Simulation summary

Zr₃NbMg₂C₂ (P3m1), P3m1 order with 17% unlike pairs | r²SCAN | electronic density of states near the Fermi level (within about 0.4 eV): 0.677 states/eV per atom
YNbSe₄ (C2/c) | PBEsol | electronic density of states near the Fermi level (within about 0.4 eV): 0.181 states/eV per atom
MoPd₉Au₂ (I4/mmm) | r²SCAN | electronic density of states near the Fermi level (within about 0.4 eV): 0.941 states/eV per atom
Ta₆W₅Mo (Immm) | SOGGA11 | electronic density of states near the Fermi level (within about 0.4 eV): 0.792 states/eV per atom
TaSnSi₆C₄Ge₄ (Amm2) | optB86b-vdW | electronic density of states near the Fermi level (within about 0.4 eV): 0.303 states/eV per atom
V₃HfSSe₇ (Cm) | rVV10 | electronic density of states near the Fermi level (within about 0.4 eV): 0.606 states/eV per atom | spin polarization near the Fermi level: 64.78 % | maximum local spin moment: 1.222 μ_B
NiPdIn₂ (Pmm2), +0.5% biaxial strain in the (001) plane | HSE06 | electronic density of states near the Fermi level (within about 0.4 eV): 0.290 states/eV per atom | strain energy: 0.415 meV atom⁻¹ | half-trace of the in-plane stress tensor (compression negative): 0.841 GPa
La6As2SbBi3 (C2/m), -2% biaxial strain in the (010) plane | optB88-vdW | electronic density of states near the Fermi level (within about 0.4 eV): 0.213 states/eV per atom
Ti2CuAl3 (P63/mmc), +1.2% shear strain between [11-20] and [0001] | PBEsol | electronic density of states near the Fermi level (within about 0.4 eV): 0.819 states/eV per atom | spin polarization near the Fermi level: -6.11 % | maximum local spin moment: 0.260 μ_B | strain energy: 0.582 meV atom⁻¹ | shear stress τ: 1.051 GPa
Si₂AsP (Amm2) | BEEF-vdW | electronic density of states near the Fermi level (within about 0.4 eV): 0.204 states/eV per atom
NiPd₈In₅ (Amm2) | PBEsol | electronic density of states near the Fermi level (within about 0.4 eV): 0.453 states/eV per atom
Nb₁₀Ge₇ (P-31m) | HSE06 | electronic density of states near the Fermi level (within about 0.4 eV): 0.415 states/eV per atom